Simulation summary

Compound; Symmetry; Case; Method; Result
TlSe-type thallium indium disulfide; I4/mcm, No. 140; temperature: 600, bands: hse06, carriers: electrons, doping: 19; phonons at Γ and the response to a field (r²SCAN); effective polar phonon frequency in energy units 15 meV
pseudobrookite-type Sc2TiO5; -; temperature: 300, carriers: holes, doping: 19; DFT (r2SCAN); "effective polar phonon frequency in energy units 78 meV; longitudinal elastic constant cl (input to AMSET) 269 GPa"